formula	symmetry	method	remark	net spin moment [μB per atom]	measured
KTl4In5Se10	I4/mcm	r2SCAN+rVV10	-	0.00	-
Ba18Y11Mo6SbO54	P-1	DFT (r2SCAN)	the magnetic order is undecided	0.00	-
YFe4P12	Im-3	DFT (r2SCAN)	-	0.00	-
SmAg2In	Fm-3m	DFT (r2SCAN)	4f moments left out	0.00	-
Er6Mg23	Fm-3m	DFT (r2SCAN)	4f moments left out	0.00	-
Fe6AlSi	Fm-3m	DFT (r2SCAN)	-	1.83	Fe3Al0.5Si0.5 (alloy, Fm-3m): saturation moment per atom 1.18 μB (spontaneous magnetisation at 300 K, vibrating sample magnetometer)
Ta2NiOs3Rh2	P-4m2	DFT (r2SCAN)	-	0.00	-
SrAg2GeS4	P3_221	HSE06+D3	-	0.00	-
KPdTe	P4/nmm	r2SCAN+rVV10	-	0.00	-
K6Ir2O9	Cmcm	DFT (r2SCAN)	-	0.00	-
BaBe4SnO7	P6_3mc	r2SCAN+rVV10	-	0.00	-
KTmZrSe4	P-1	r2SCAN+rVV10	4f moments left out	0.00	-
P2Te3O14	R-3m	r2SCAN+D4	-	0.00	-
AgCu2PSe4	I-4	HSE06+D3	-	0.00	-
ditantalum pentoxide	Pmmn	DFT (r2SCAN)	-	0.00	-
YMgO	Cmce	DFT (r2SCAN)	-	0.00	-